Calculations on the reaction [C4H12NSi]* + Ru(chd)(CO)3 → [C4H12NSi]Ru(chd)(CO)2* + CO (Ru(chd)(CO)3 = tricarbonyl(1,3-cyclohexadiene)ruthenium) at a full inhibitor layer of bis(dimethylamino)dimethylsilane (bound by SiMe2(NMe2)2 + H* → SiC4H12N* + C2H7N; 2.1 per nm²), less one molecule per cell, on amorphous SiO2 with 4.1 OH per 100 Å² of surface (A = 1.45 nm² per cell) with optB88-vdW//r²SCAN+rVV10 (remark: not checked against measurements; an unconfirmed saddle; one patch of a glass that a learned potential made; the reference layer relaxed to a lower form; the slab has a lower form) yield a TS energy relative to separated reactants of 1.11 eV and an activation barrier from the adsorbed state of 2.04 eV.